Compound  Symmetry  System  Method  Remark  Result
tetragonal Pd6ScTa  No. 123  -  SevenNet-0 (machine-learned potential)  -  volume per atom 15.8 Å3/atom
monoclinic Al4Cu2Ti3  No. 12  -  PET-OMAD-S (machine-learned potential)  -  incompressibility 112 GPa
RuH  Fm-3m  Ti substituting for Ru, 1 in 16  r²SCAN  -  cell length a 3.975 Å; average distance from the dopant site to its 6 nearest neighbors 2.045 Å; ΔV_atom/V_atom 0.419 %
(100) tetragonal CoFeNi3 surface  No. 107  4.9 Å film  EAM (force field)  doubtful: the cells may differ in a second way, such as a distortion that only some of them made, so their differences needn't come from the stated change  surface energy σ 2.03 J m-2